Calculated properties

formula & case & theory & H–Br separation for the bond created by the reaction [angstrom] & hydrogen-bromine bond order from Mayer analysis for the bond that the reaction forms \\
\hline
pre-reactive complex in the gas-phase reaction of ScBr3 with (CH3)2NNH2 forming Sc(CH3N(CH3)NH)Br2 and HBr & singlet state & ωB97X-D3(BJ) & 2.91 & 0.00 \\